Relaxed structures from a DFT study of the aqueous half-reaction [RuOF4(OH)]⁻ + 2 H⁺ + 2 e⁻ ⇌ [RuF4(OH)(H2O)]⁻

They can include metastable forms and fragments. Learned potentials proposed many of the starting structures.

A dissolved species with 12 outer waters (4 F, 25 H, 14 O and 1 Ru atoms, charge -1, triplet), relaxed in B3LYP-D4 in a continuum of water:
44
pbc="F F F"
Ru 2.893 2.098 -0.852
F 2.658 3.369 -2.258
F 0.977 2.207 -0.543
F 4.807 2.199 -1.202
F 3.072 3.809 0.183
O 3.176 1.297 0.756
O 2.719 0.729 -1.826
H 3.32 1.911 1.634
O -0.131 -0.321 -0.275
H 0.662 -0.765 0.108
H 0.168 0.599 -0.42
O -1.836 -2.728 3.062
H -1.863 -1.859 2.591
H -1.707 -2.506 3.996
O -4.514 -1.431 0.75
H -3.659 -1.009 0.995
H -4.53 -2.256 1.288
O 2.205 -1.368 0.81
H 2.647 -0.5 0.899
H 2.088 -1.678 1.721
O -6.611 0.111 1.491
H -6.409 0.464 2.371
H -5.818 -0.438 1.246
O 3.452 2.871 2.63
H 4.359 2.876 2.981
H 3.398 3.637 2.019
O -8.842 -1.515 1.552
H -8.028 -0.954 1.551
H -8.548 -2.371 1.895
O 3.14 1.017 -4.869
H 4.001 1.333 -4.5
H 2.617 0.786 -4.085
O -4.312 -3.701 2.369
H -3.432 -3.408 2.715
H -4.91 -3.657 3.13
O 3.655 -1.251 -6.365
H 4.04 -1.899 -5.757
H 3.475 -0.459 -5.803
O -2.06 -0.417 1.587
H -2.053 0.42 2.075
H -1.338 -0.34 0.902
O 5.532 1.9 -3.821
H 6.201 1.2 -3.867
H 5.339 2.001 -2.864
